Computed values

r²SCAN+D3(BJ) run on C₅H₅Cl₃Ti (P2₁/m), 2 GPa finished: theoretical band gap E_g = 2.74 eV
PBEsol+DMFT run on Al₁₀WTi (P312) finished: theoretical band gap E_g = 0.00 eV